Calculated properties

Task: estimate the rev-vdW-DF2 result for the band of the Si-O stretch of OH bonded to Si (mixed with the motion of the slab's own bonds; 2 modes per cell) at the reacting site before the step Hf-O-H* + SiCl4 → Hf-O-SiCl3* + HCl (earlier: HfCl4 binds at O-H and loses Cl as HCl, then H2O replaces the grafted group's Cl with OH, releasing HCl (three times)) on α-cristobalite SiO2(101) with 4.9 single silanols per nm² (1.6 nm² cell).
Answer: average length of the bonds undergoing the stretching vibration 1.629 angstrom